Computed values

Within DFT (r2SCAN), Au6 Cu1 Zn1 (No. 123) is found to have a plasma energy of 7.36 eV, a √⟨v_F²⟩ of 10.8 ×10⁵ m/s and a product of resistivity and mean free path of 10.1 ×10⁻¹⁶ Ω m².
Within DFT (r2SCAN), Cr2 Fe15 Sm2 (No. 166) is found to have a plasma energy of 2.61 eV, a √⟨v_F²⟩ of 2.42 ×10⁵ m/s, a product of resistivity and mean free path of 20.7 ×10⁻¹⁶ Ω m², an ωp,min of 2.38 eV, a largest intraband plasma frequency of 3.02 eV and a ρλ product along the best axis of 15.7 ×10⁻¹⁶ Ω m².
Within DFT (r2SCAN), LiGdAu2 (P63/mmc) is found to have a plasma energy of 3.93 eV, a √⟨v_F²⟩ of 4.90 ×10⁵ m/s, a product of resistivity and mean free path of 16.9 ×10⁻¹⁶ Ω m², an ωp,min of 3.58 eV, a largest intraband plasma frequency of 4.55 eV and a ρλ product along the best axis of 12.6 ×10⁻¹⁶ Ω m².
Within DFT (r2SCAN), Ca1 Pd4 Sn2 Y1 (No. 187) is found to have a plasma energy of 5.55 eV, a √⟨v_F²⟩ of 7.02 ×10⁵ m/s, a product of resistivity and mean free path of 11.7 ×10⁻¹⁶ Ω m², an ωp,min of 4.17 eV, a largest intraband plasma frequency of 6.13 eV and a ρλ product along the best axis of 9.88 ×10⁻¹⁶ Ω m².
As1 Cu1 Te1 (No. 12) was studied in DFT (r2SCAN), where its plasma energy equals 2.82 eV, its √⟨v_F²⟩ equals 4.61 ×10⁵ m/s, its product of resistivity and mean free path equals 34.8 ×10⁻¹⁶ Ω m², its ωp,min equals 1.55 eV, its largest intraband plasma frequency equals 4.25 eV and its ρλ product along the best axis equals 18.0 ×10⁻¹⁶ Ω m².
Within DFT (r2SCAN), Cr1 Fe12 Ge3 (No. 221) is found to have a plasma energy of 4.19 eV, a √⟨v_F²⟩ of 3.14 ×10⁵ m/s, a product of resistivity and mean free path of 10.7 ×10⁻¹⁶ Ω m² and a spin polarization P of the electric current of 52 %.
Within DFT (r2SCAN), VRhGa2 (Fm-3m) is found to have a plasma energy of 5.21 eV, a √⟨v_F²⟩ of 6.31 ×10⁵ m/s, a product of resistivity and mean free path of 11.8 ×10⁻¹⁶ Ω m² and a spin polarization P of the electric current of 14 %.
Al8 La1 Ni4 (No. 139) was studied in DFT (r2SCAN), where its plasma energy equals 3.87 eV, its √⟨v_F²⟩ equals 4.72 ×10⁵ m/s, its product of resistivity and mean free path equals 17.6 ×10⁻¹⁶ Ω m², its ωp,min equals 3.62 eV, its largest intraband plasma frequency equals 3.99 eV and its ρλ product along the best axis equals 16.9 ×10⁻¹⁶ Ω m².
Au12 In1 Mg3 (No. 123) was studied in DFT (r2SCAN), where its plasma energy equals 7.03 eV, its √⟨v_F²⟩ equals 10.6 ×10⁵ m/s, its product of resistivity and mean free path equals 10.9 ×10⁻¹⁶ Ω m², its ωp,min equals 6.49 eV, its largest intraband plasma frequency equals 7.29 eV and its ρλ product along the best axis equals 10.3 ×10⁻¹⁶ Ω m².
orthorhombic Co2P was studied in DFT (r2SCAN), where its plasma energy equals 0.83 eV, its √⟨v_F²⟩ equals 1.12 ×10⁵ m/s, its product of resistivity and mean free path equals 85.8 ×10⁻¹⁶ Ω m², its ωp,min equals 0.80 eV, its largest intraband plasma frequency equals 0.86 eV and its ρλ product along the best axis equals 80.5 ×10⁻¹⁶ Ω m².
Co5 Ni6 Pd1 (No. 65) was studied in DFT (r2SCAN), where its plasma energy equals 6.00 eV, its √⟨v_F²⟩ equals 4.64 ×10⁵ m/s, its product of resistivity and mean free path equals 9.29 ×10⁻¹⁶ Ω m², its ωp,min equals 5.89 eV, its largest intraband plasma frequency equals 6.11 eV and its ρλ product along the best axis equals 9.07 ×10⁻¹⁶ Ω m².
Nb2MnRh3 (Cmmm) was studied in DFT (r2SCAN), where its plasma energy equals 4.80 eV, its √⟨v_F²⟩ equals 4.97 ×10⁵ m/s, its product of resistivity and mean free path equals 11.4 ×10⁻¹⁶ Ω m², its ωp,min equals 4.23 eV, its largest intraband plasma frequency equals 5.23 eV and its ρλ product along the best axis equals 9.59 ×10⁻¹⁶ Ω m².
Zr6Zn23Si (Fm-3m) was studied in DFT (r2SCAN), where its plasma energy equals 1.96 eV, its √⟨v_F²⟩ equals 3.08 ×10⁵ m/s and its product of resistivity and mean free path equals 44.1 ×10⁻¹⁶ Ω m².
Mo1 Si1 Zr1 (No. 62) was studied in DFT (r2SCAN), where its plasma energy equals 2.96 eV, its √⟨v_F²⟩ equals 3.61 ×10⁵ m/s, its product of resistivity and mean free path equals 21.9 ×10⁻¹⁶ Ω m², its ωp,min equals 2.55 eV, its largest intraband plasma frequency equals 3.28 eV and its ρλ product along the best axis equals 18.3 ×10⁻¹⁶ Ω m².
Within DFT (r2SCAN), Ho1 Os2 Si2 (No. 139) is found to have a plasma energy of 4.84 eV, a √⟨v_F²⟩ of 5.42 ×10⁵ m/s, a product of resistivity and mean free path of 11.9 ×10⁻¹⁶ Ω m², an ωp,min of 4.44 eV, a largest intraband plasma frequency of 5.57 eV and a ρλ product along the best axis of 9.21 ×10⁻¹⁶ Ω m².
Co3 Ir4 Ni2 (No. 12) was studied in DFT (r2SCAN), where its plasma energy equals 4.57 eV, its √⟨v_F²⟩ equals 3.28 ×10⁵ m/s, its product of resistivity and mean free path equals 8.55 ×10⁻¹⁶ Ω m², its ωp,min equals 3.36 eV, its largest intraband plasma frequency equals 5.69 eV and its ρλ product along the best axis equals 5.58 ×10⁻¹⁶ Ω m².
Within DFT (r2SCAN), TiZn2 Laves phase is found to have a plasma energy of 3.52 eV, a √⟨v_F²⟩ of 3.86 ×10⁵ m/s, a product of resistivity and mean free path of 16.3 ×10⁻¹⁶ Ω m², an ωp,min of 3.23 eV, a largest intraband plasma frequency of 4.04 eV and a ρλ product along the best axis of 11.9 ×10⁻¹⁶ Ω m².
Within DFT (r2SCAN), Mn1 Os3 Zr2 (No. 166) is found to have a plasma energy of 3.41 eV, a √⟨v_F²⟩ of 3.28 ×10⁵ m/s, a product of resistivity and mean free path of 15.2 ×10⁻¹⁶ Ω m², an ωp,min of 3.30 eV, a largest intraband plasma frequency of 3.47 eV and a ρλ product along the best axis of 15.2 ×10⁻¹⁶ Ω m².
Within DFT (r2SCAN), Cu1 Pt1 Sr2 (No. 38) is found to have a plasma energy of 3.77 eV, a √⟨v_F²⟩ of 5.91 ×10⁵ m/s, a product of resistivity and mean free path of 21.9 ×10⁻¹⁶ Ω m², an ωp,min of 2.82 eV, a largest intraband plasma frequency of 4.67 eV and a ρλ product along the best axis of 14.9 ×10⁻¹⁶ Ω m².
Within DFT (r2SCAN), Al12 Ba1 Pd6 (No. 166) is found to have a plasma energy of 2.30 eV, a √⟨v_F²⟩ of 3.97 ×10⁵ m/s, a product of resistivity and mean free path of 40.7 ×10⁻¹⁶ Ω m², an ωp,min of 1.97 eV, a largest intraband plasma frequency of 2.85 eV and a ρλ product along the best axis of 28.2 ×10⁻¹⁶ Ω m².
Ce1 La1 Ru2 Sn2 (No. 8) was studied in DFT (r2SCAN), where its plasma energy equals 2.24 eV, its √⟨v_F²⟩ equals 3.12 ×10⁵ m/s, its product of resistivity and mean free path equals 32.1 ×10⁻¹⁶ Ω m², its ωp,min equals 1.37 eV, its largest intraband plasma frequency equals 2.57 eV and its ρλ product along the best axis equals 24.6 ×10⁻¹⁶ Ω m².
Zr8Co2Zn (C2/m) was studied in DFT (r2SCAN), where its plasma energy equals 2.43 eV, its √⟨v_F²⟩ equals 2.97 ×10⁵ m/s, its product of resistivity and mean free path equals 25.8 ×10⁻¹⁶ Ω m², its ωp,min equals 1.99 eV, its largest intraband plasma frequency equals 3.06 eV and its ρλ product along the best axis equals 17.4 ×10⁻¹⁶ Ω m².
Within DFT (r2SCAN), Ge1 Si2 Ti6 (No. 189) is found to have a plasma energy of 2.69 eV, a √⟨v_F²⟩ of 2.75 ×10⁵ m/s, a product of resistivity and mean free path of 19.9 ×10⁻¹⁶ Ω m², an ωp,min of 1.64 eV, a largest intraband plasma frequency of 4.04 eV and a ρλ product along the best axis of 8.96 ×10⁻¹⁶ Ω m².
Within DFT (r2SCAN), Al1 Cr8 Zr3 (No. 1) is found to have a plasma energy of 1.02 eV, a √⟨v_F²⟩ of 0.95 ×10⁵ m/s, a product of resistivity and mean free path of 49.1 ×10⁻¹⁶ Ω m², an ωp,min of 0.86 eV, a largest intraband plasma frequency of 1.18 eV and a ρλ product along the best axis of 37.9 ×10⁻¹⁶ Ω m².
Within DFT (r2SCAN), LaMn3Ge2 (P63/mmc) is found to have a plasma energy of 2.84 eV, a √⟨v_F²⟩ of 2.93 ×10⁵ m/s, a product of resistivity and mean free path of 22.7 ×10⁻¹⁶ Ω m², an ωp,min of 2.73 eV, a largest intraband plasma frequency of 3.04 eV and a ρλ product along the best axis of 22.0 ×10⁻¹⁶ Ω m².
C1 Cl2 La4 N1 (No. 10) was studied in DFT (r2SCAN), where its plasma energy equals 2.96 eV, its √⟨v_F²⟩ equals 4.86 ×10⁵ m/s, its product of resistivity and mean free path equals 29.6 ×10⁻¹⁶ Ω m², its ωp,min equals 1.04 eV, its largest intraband plasma frequency equals 3.77 eV and its ρλ product along the best axis equals 19.1 ×10⁻¹⁶ Ω m².
Ta2Se2S (P21/m) was studied in DFT (r2SCAN), where its plasma energy equals 2.01 eV, its √⟨v_F²⟩ equals 3.02 ×10⁵ m/s, its product of resistivity and mean free path equals 40.4 ×10⁻¹⁶ Ω m², its ωp,min equals 1.16 eV, its largest intraband plasma frequency equals 2.73 eV and its ρλ product along the best axis equals 24.5 ×10⁻¹⁶ Ω m².
Al3 Au2 Y3 (No. 189) was studied in DFT (r2SCAN), where its plasma energy equals 3.94 eV, its √⟨v_F²⟩ equals 4.79 ×10⁵ m/s, its product of resistivity and mean free path equals 16.7 ×10⁻¹⁶ Ω m², its ωp,min equals 2.72 eV, its largest intraband plasma frequency equals 5.63 eV and its ρλ product along the best axis equals 8.08 ×10⁻¹⁶ Ω m².
Ba1 La3 S4 (No. 194) was studied in r2SCAN+rVV10, where its plasma energy equals 3.74 eV, its √⟨v_F²⟩ equals 5.48 ×10⁵ m/s, its product of resistivity and mean free path equals 20.4 ×10⁻¹⁶ Ω m², its ωp,min equals 2.80 eV, its largest intraband plasma frequency equals 4.13 eV and its ρλ product along the best axis equals 17.3 ×10⁻¹⁶ Ω m².
Within DFT (r2SCAN), Ir1 Si2 Ti8 (No. 12) is found to have a plasma energy of 2.09 eV, a √⟨v_F²⟩ of 1.61 ×10⁵ m/s, a product of resistivity and mean free path of 20.7 ×10⁻¹⁶ Ω m², an ωp,min of 1.88 eV, a largest intraband plasma frequency of 2.20 eV and a ρλ product along the best axis of 18.6 ×10⁻¹⁶ Ω m².
As4 Pd4 Y3 (No. 71) was studied in DFT (r2SCAN), where its plasma energy equals 2.77 eV, its √⟨v_F²⟩ equals 4.55 ×10⁵ m/s, its product of resistivity and mean free path equals 30.9 ×10⁻¹⁶ Ω m², its ωp,min equals 1.92 eV, its largest intraband plasma frequency equals 3.13 eV and its ρλ product along the best axis equals 24.4 ×10⁻¹⁶ Ω m².
Within DFT (r2SCAN), As3 Cu1 Ir4 La2 (No. 115) is found to have a plasma energy of 2.92 eV, a √⟨v_F²⟩ of 4.35 ×10⁵ m/s, a product of resistivity and mean free path of 26.2 ×10⁻¹⁶ Ω m², an ωp,min of 1.94 eV, a largest intraband plasma frequency of 3.30 eV and a ρλ product along the best axis of 20.5 ×10⁻¹⁶ Ω m².